First-principles data

| compound | symmetry | case | method | remark | result |
|---|---|---|---|---|---|
| OH on Ir(211) with 1.6 preadsorbed MeCp ligands per nm² | - | 1.82 nm² surface supercell | optB88-vdW//rev-vdW-DF2 | the same calculation in rev-vdW-DF2 missed its lab check on clean surfaces | formation energy relative to H2O(g) and H2(g) -0.65 eV |
| the gas-phase abstraction Pt(MeCp)(CH3)3 + Br → Pt(cyclo[C(CH2)CHCHCHCH])(CH3)3 + HBr | - | - | ωB97X-D3(BJ) | - | first product's Hirshfeld charge on platinum 0.49 e; interatomic distance R(Br-H) of the newly created bond in the second product 1.42 angstrom; BO_Mayer(Br–H) of the new bond in product 2 0.99; Hirshfeld charge of the bromine atom in the second product -0.10 e |
| a-Ga-Zn-O (cation ratio Ga:Zn = 5:1) | - | O atom (bonded to 3 Ga at 1.84 to 1.93 Å) (the lower in coupling of 2 such), sample 3, generated by quenching, no defect introduced | DFT (r2SCAN) | such values missed their lab check; a learned potential made the glass | ¹⁷O quadrupole coupling constant (C_Q) 5.94 MHz; η (EFG) 0.18 |
| initially bare amorphous HfO2, with O replaced by 2 Cl at 7.5 per nm² | - | recoil ejection of HfCl3 from the surface, simulated at 0 K in a 1.19 nm² cell, one trajectory: HfCl3 (3 Hf-Cl bonds to the surface, Hf 1.39 Å below the highest atom) kicked as a whole along the outward normal with 4.456 eV, the departing fragment being the kicked atoms plus any ligands held on them, less any that have broken away | r2SCAN molecular dynamics | a learned potential made the glass | kinetic energy associated with the fragment's normal velocity at 266.04 fs 1.49 eV; kinetic energy associated with the fragment's normal velocity at 317.03 fs 1.18 eV; kinetic energy associated with the fragment's normal velocity at 377.03 fs 1.16 eV; kinetic energy associated with the fragment's normal velocity at 437.03 fs 0.90 eV; kinetic energy associated with the fragment's normal velocity at 497.03 fs 0.91 eV; kinetic energy associated with the fragment's normal velocity at 560.03 fs 1.02 eV |
| polar orthorhombic ZrO2 (space group 29) with cation-site Er at 6.25% and compensating O vacancies on 1.56% of the O sublattice | - | (111) thin film, in-plane biaxial strain 0%, one Zr30Er2O63 quasirandom supercell, homogeneous ferroelectric switching with the path passing through the tetragonal polymorph | r2SCAN+rVV10 | this method missed its lab check; real films switch at far lower fields | intrinsic coercive field from the maximum slope of the switching path, forward 7.6 MV/cm; intrinsic switching field from the maximum slope of the energy path, backward 6.3 MV/cm |
| ordered Hf0.5Zr0.5O2 | Pc | substitutional Y on the Hf site complexed with substitutional Al on the Hf site, spin-1/2 center of approximate C1 symmetry in the -1 charge state, polar o-phase, Hf and Zr ordered on alternate (001) planes | r2SCAN on HSE06 geometries | this charge is never the stable one | total spin population on the Al atoms -0.01 electrons; total spin population on the Hf atoms 0.00 electrons; total spin population on the O atoms 1.02 electrons; total spin population on the Y atoms 0.00 electrons; total spin population on the Zr atoms -0.01 electrons |
| pristine (100) face of TiN | - | ordered monolayer of the amine C10H6F17N (R-NH2 → RNH2*, R = 1H,1H,2H,2H-perfluorodecyl), Γ = 3.2 molecules nm⁻², 2/cell | rev-vdW-DF2 | - | number of gauche defects in the tails 1 per cell; average number of bonds to the surface 1 per molecule; average distance from the adsorbate's N to the surface Ti atoms it is bonded to 2.35 angstrom |
| Hf diffusion along the Σ7 (21-30)[0001] symmetric tilt grain boundary in hcp Ru | - | - | RPBE | the same calculation in r2SCAN missed its lab check | relative stability of substitutional Hf (energy above the lowest-energy Hf state there) 0.00 eV; energy of the Hf_Ru–V_Ru pair relative to the most stable Hf state there 1.14 eV; relative energy of the Hf interstitial or interstitialcy, referenced to the most stable Hf state there 0.91 eV |